Simulation summary

At the DFT (PBE) level, InScN₂ (R-3m) shows a c13 of 87.23 GPa, a c33 of 352.5 GPa, a c44 of 93.44 GPa, a Poisson's ratio νH in the Hill approximation of 0.243, a polycrystalline longitudinal elastic wave velocity vl of 7.183 km s⁻¹ and a polycrystalline transverse sound velocity of 4.184 km s⁻¹.
At the DFT (PBE) level, Mg3Hg2ZnS6 (P3m1) shows a c13 of 38.50 GPa, a c33 of 92.60 GPa and a c44 of 16.31 GPa.
According to DFT (PBEsol), In2AlN3 (P3m1) has a c13 of 88.21 GPa, a c33 of 311.6 GPa, a c44 of 52.73 GPa, a Poisson's ratio νH in the Hill approximation of 0.315, a Vickers hardness predicted by an empirical model of 9.687 GPa and a polycrystalline longitudinal elastic wave velocity vl of 6.285 km s⁻¹.
At the DFT (PBEsol) level, YAlN2 (P4/mmm) shows a c13 of 101.7 GPa, a c33 of 364.5 GPa and a c44 of 147.3 GPa.
According to DFT (r2SCAN), B11 AgZr has a c13 of 95.09 GPa, a c33 of 153.5 GPa, a c44 of 72.29 GPa, a Poisson's ratio νH in the Hill approximation of 0.307, a polycrystalline longitudinal elastic wave velocity vl of 4.711 km s⁻¹ and a polycrystalline transverse sound velocity of 2.488 km s⁻¹.
At the DFT (PBEsol) level, Al₂GaP₃ (I-4m2) shows a c13 of 64.34 GPa, a c33 of 129.6 GPa, a c44 of 61.40 GPa, a Poisson's ratio νH in the Hill approximation of 0.266, a Vickers hardness predicted by an empirical model of 7.237 GPa and a polycrystalline longitudinal elastic wave velocity vl of 7.140 km s⁻¹.
According to rVV10, Sc2Ge2Se5 (P-3m1) has a c13 of 22.03 GPa, a c33 of 60.60 GPa and a c44 of 15.01 GPa.
At the PBE+D3(BJ) level, ZnSiN2 (R3m) shows a c13 of 90.08 GPa, a c33 of 364.8 GPa, a c44 of 79.25 GPa, a Poisson's ratio νH in the Hill approximation of 0.275, a polycrystalline longitudinal elastic wave velocity vl of 7.941 km s⁻¹ and a polycrystalline transverse sound velocity of 4.422 km s⁻¹.